Computed values

- bilayer of WSSe (S-W-Se from the bottom) on WSSe (Se-W-S from the bottom) sliding from AbA BcB to AbA CaC stacking, vertical pressure Pz = 8 GPa, site labels in bottom-up order, uppercase anions: optB86b-vdW (remark: not checked against measurements; sensitive to the choice of valence shells) sliding energy barrier 60.38 meV per unit cell, area-normalised energy barrier to interlayer sliding 6.677 meV Å⁻², maximum interfacial shear stress between the sliding layers 1787 MPa
- Pt₂Si (space group I4/mmm, tetragonal), free-standing 0.61 nm thick (112) film, 3-atomic-layer-thick film: r2SCAN DOS at EF 0.215 states/(eV atom)
- bare zinc-blende ZnS(110), Cl atom (bonded to Si, and to Zn of the surface) of intact adsorbed SiMe3Cl, coverage 0.82 per nm²: PBEsol ΔSCF on r²SCAN+rVV10 geometries (remark: not checked against measurements) Cl 2p3/2 binding energy shift relative to Cl bonded to Si in gas-phase trimethylchlorosilane -0.13 eV
- second intermediate in Ga–P bond cleavage of Ga(OH)₂(H₂O)-PH₂ (GaP cluster model) by H₃PO₄ in water, no further explicit waters, etchant at 1 mol/L, a path on which the metal first binds the new group; at this point: with the bond whole and a new group other than water on the metal: B3LYP-D4/C-PCM Ga-P bond distance (bond to the leaving group) 2.391 Å
- CSi (space group P6₃mc, hexagonal), B4 structure, tensile axis ∥ [101̄0], uniaxial stress state: r2SCAN lateral strain in the [1̄21̄0] direction at 15% elongation -1.3 %, lateral strain in the [1̄21̄0] direction at 17.5% elongation -1.3 %, lateral strain in the [1̄21̄0] direction at 20% elongation -1.2 %
- pristine Ag(111), ordered monolayer of the thiol C11H22S (R-SH → RS* + ½ H2, R = undec-10-enyl), surface density 5.56 molecules per nm², 2 in each cell: rev-vdW-DF2 (remark: this kind of calculation missed its lab check; without the metal adatoms that real thiolates bind; such changes were mostly too negative) work function difference (coated minus uncoated) -0.34 eV
- wurtzite-structure GaN containing 6.25 at.% magnesium and 2.08 at.% tungsten relative to total cations, stress-free, single Ga₄₄Mg₃WN₄₈ special quasirandom structure, collective polarization reversal through the hexagonal-BN-like intermediate: LDA (remark: the same calculation in r2SCAN+rVV10 missed its lab check; real films switch at far lower fields) intrinsic coercive field from the maximum slope of the switching path, forward 35.7 MV/cm, backward-switching intrinsic Ec, from the steepest gradient of the energy–polarization path 37.0 MV/cm
- the reaction CHC* → C2* + H* on Sc/Si-terminated ScSi(010) (axes c < a < b): rev-vdW-DF2 (remark: not checked against measurements) surface reaction energy ΔE, each adsorbate in its own cell -0.18 eV
- a-GaZnO (Ga:Zn = 1:1), O atom (neighbours Ga at 1.85 Å (which has 4 O), Ga at 1.88 Å (4 O), Ga at 1.91 Å (4 O)), pristine, quenched model 7, 1 eV broadening, energies calibrated against the measured ZnO peak: LAK with a full core hole on r²SCAN geometries (remark: such values missed their lab check; a learned potential made the glass) O K-edge absorption threshold (taken at a cross-section of 0.25 Mb) 533.29 eV, center of gravity of the O K-edge absorption from 528 to 548 eV 538.65 eV, E_peak (O K-edge XAS, peak 1 of 3) 535.7 eV, O K-edge XAS peak position (peak 2 of 3) 537.6 eV, position of the 3rd of 3 oxygen K-edge X-ray absorption peaks 543.4 eV
- OH-terminated α-Al₂O₃(0001) with 15.3 bridging OH nm⁻², band of the O-H stretch of hydrogen-bonded OH bonded to two Al (the lower in wavenumber of 2 such; 3 modes per cell) at the reacting site before the step O-SiMe3* + ZnEt2 → O-ZnEt* + SiMe3Et (earlier: SiMe3(NMe2) binds at O-H and loses NMe2 as HNMe2), cell area 1.4 nm²: r²SCAN+rVV10 (remark: such values missed their lab check in r2SCAN+rVV10; rough for a hydrogen-bonded group) Morse-corrected vibrational frequency 3381 cm⁻¹
- ordered Mg₀.₂₅Zn₀.₇₅Se (space group P4̄3m, cubic), substitutional bismuth impurity at the zinc site, ordered alloy, at the chemical-potential limit that minimizes the defect formation energy, μ_Bi = 0 eV and μ_Zn = -0.99 eV referenced to the elements: r²SCAN with HSE06 band edges (remark: not converged with the cell's size; not checked against measurements) ΔEf(q = +2) with the Fermi energy at the VBM -0.24 eV, ΔEf(q = +1) with the Fermi energy at the VBM -0.24 eV, ΔEf(q = -1) with the Fermi energy at the VBM 4.54 eV, ΔEf(q = -2) with the Fermi energy at the VBM 7.72 eV, defect formation energy E^f for a mid-gap Fermi level 1.08 eV
- reaction AlH(CH₃)₂* → AlH(CH₃)* + CH₃* on Al/Ir-terminated IrAl(110) precovered with 9.8 F per nm², surface cell area 1.02 nm²: RPBE//rev-vdW-DF2 (remark: the layer has a lower arrangement that the search missed; the saddle has no imaginary mode on a rigid slab; the surface itself rearranges; the layer rearranges into a higher form than its reference, and a lower one may exist; the search may have missed a lower arrangement of the layer; may include a further rebuilding of the surface; the clean surface was searched harder than the layer; the clean surface's value is doubtful) TS energy shift, covered minus clean surface, gas-referenced -1.09 eV
- gold adatom on a single layer of BiOCl in vacuum, with no substrate: dielectric-dependent range-separated hybrid r²SCAN (remark: the defect holds the carrier little better than the perfect sheet does; such values missed their lab check) (+1/+2) defect level above the top of the valence band 0.47 eV, (+1/+2) defect level below the bottom of the conduction band 4.46 eV, position of the +2/+1 defect transition level relative to E_vac -8.34 eV
- polar orthorhombic (space group No. 29) ZrO₂ co-substituted with Y (3.12% of cation sites) and Gd (3.12% of cation sites) plus compensating O-site vacancies (1.56% of O sites), zero stress, single Zr₃₀YGdO₆₃ SQS, single domain, axis 1 ∥ long axis, axis 3 ∥ P (fluorite reference): r2SCAN (remark: not checked against measurements) piezoelectric stress constant e33 -1.38 C/m2, piezoelectric stress constant e31 -1.58 C/m2, piezoelectric stress constant e32 -1.80 C/m2, piezoelectric stress constant e15 -0.24 C/m2, piezoelectric stress constant e24 0.69 C/m2
- bare Mo(110) surface, band of the C-H stretch of CH2 bonded to two Mo and O (the lower in wavenumber of 2 such; one mode per cell) at the reacting site after the step OMe* → H2C=O* + H* (earlier: OMe is adsorbed alone), cell area 1.1 nm²: r²SCAN+rVV10 (remark: the product may have lower forms) average length of the stretching bonds 1.145 Å, bond-projected interatomic force constant in Cartesian coordinates 18.7 eV/Å²
- zinc-blende InP (space group F-43m), Hf migration by the interstitial mechanism, path: the lowest for long-range travel, charge +2: r2SCAN (remark: this method missed its lab check) Em(ΔV/V0 = -1.5%, hydrostatic strain) 1.286 eV, Em(ΔV/V0 = +1.5%, hydrostatic strain) 1.340 eV, migration energy at -2% biaxial strain in the (001) plane for the most favorable orientation 1.266 eV, migration energy at +2% biaxial strain in the (001) plane for the most favorable orientation 1.322 eV, Em under [110] uniaxial stress at -1% strain (most favourable orientation) 1.316 eV, Em under [110] uniaxial stress at +1% strain (most favourable orientation) 1.317 eV
- Ge(100)-(2×1), with one H on each dimer atom, C atom (in C4H10AlO; bonded to H, O and 2 C) of the adsorbed product of the step Ge-H* + AlMe2(OiPr) → Ge-AlMe(OiPr)* + CH4, coverage 0.78 per nm²: r²SCAN ΔSCF on r²SCAN+rVV10 geometries (remark: its lab check passed, but had no case like this; the product may have lower forms) C 1s core-level binding energy (CLBE, from the surface's pre-adsorption vacuum level, aligned to one measured peak) 290.86 eV
- cleavage of the Si–O bond by H₃PO₄ in water for the SiH(GeH₃)₂-OH cluster model of SiGe, direct mechanism with no adduct intermediate, 3 additional explicit waters, etchant concentration 1 mol/L: PBE0-D3(BJ)/SMD//B3LYP-D4 (remark: this method missed its lab check) reactant-complex free energy at 25 °C, referenced to the free reactants 11.5 kJ mol⁻¹, G_rel(TS) referenced to separated reactants, Si-O bond making, Si-O bond breaking plus H transfer, 25 °C 57.0 kJ mol⁻¹, Gibbs energy ΔG of the post-reactive complex relative to the reactants at infinite separation (25 °C) -1.8 kJ mol⁻¹
- amorphous In-Ga oxide (In:Ga = 1:5), In atom (bonded to 6 O; 3.60 Å from the defect) at interstitial H (charge -1; as H on metal; nearest metals Ga at 1.5 Å, In at 2.3 Å, Ga at 2.3 Å, Ga at 3.5 Å and Ga at 3.5 Å): LAK on r²SCAN geometries (remark: such values missed their lab check, which had only other elements; a learned potential made the glass; usually not the lowest form at this charge; includes a lasting rearrangement of the glass) ¹¹⁵In C_Q 251 MHz
- normal Si-O bond near the interface of a-SiO₂ on beta-Ga₂O₃(2̄01), 1.7 Å into the amorphous SiO2 from interface 1, total charge 0, reaction: Si-O + H2 → Si-H + H-O: HSE06 (remark: one path at one site in one model; the bonds that change differ from those named; an end point may not be fully relaxed; the reactants have a lower arrangement; not checked against measurements) IS energy referenced to the separated reactants, neutral site and gas-phase H₂ 0.73 eV
- cubic diamond (C), substitutional manganese dopant, overall spin moment 2 μB when the defect charge is +1, 1 μB when it is 0: HSE06 (remark: such values missed their lab check) energy released on relaxing charge state +1 from the equilibrium geometry of charge state 0 to its own 0.06 eV, dimensionless Huang–Rhys coupling constant S for the defect relaxing in charge state +1 from its charge 0 geometry 0.50, effective phonon energy ħΩ in charge state +1, along the +1/0 configuration coordinate 111 meV, energy released on relaxing charge state 0 from the equilibrium geometry of charge state +1 to its own 0.06 eV, dimensionless Huang–Rhys coupling constant S for the defect relaxing in charge state 0 from its charge +1 geometry 0.50, effective phonon energy ħΩ in charge state 0, along the +1/0 configuration coordinate 113 meV
- extra H atom at an interstitial site near the amorphous Al₂O₃/amorphous SiO₂ interface, amorphous SiO₂ layer, 4.3 Å away from interface 2, bonded to 1 oxygen when the charge is +1 and to 1 silicon when it is -1: r2SCAN (remark: one site in one model; its depth differs with its charge; the same calculation in HSE06 missed its lab check) thermodynamic charge-state transition energy (+1/-1) measured from the valence band top of amorphous Al₂O₃ 3.18 eV
- bare Ru(0001) surface, band of the antisymmetric C-H stretch of CH3 bonded to Al (2 modes per cell) at the reacting site before the step AlMe2* → AlMe* + Me* (earlier: AlMe3 monomer dissociates at its bond to Me), cell area 1.0 nm²: r²SCAN+rVV10 (remark: not checked against measurements; one Me had left the Al atom beforehand, which the equation doesn't show; other bonds also changed, which the equation doesn't show) out-of-plane IR intensity per cell 0.0 km/mol
- Sn-doped GaSb (F-43m, 6.25% of Ga sites substituted, 1.1×10²¹ cm⁻³), ordered neutral dopants, r2SCAN+rVV10 lattice parameters of the pristine host, spin-orbit coupling neglected: r2SCAN (remark: not checked against measurements) energy shift of the top of the valence band on doping, with the cores of the host atoms lined up -0.068 eV, retained spectral weight at the valence band maximum (VBM) 99 %, VBM weight on Sn 1.5 %, change in CBM energy due to doping, with the host atom cores as reference -0.086 eV, spectral weight retained by the conduction band edge 97 %, Sn-projected weight of the conduction-band edge 4.3 %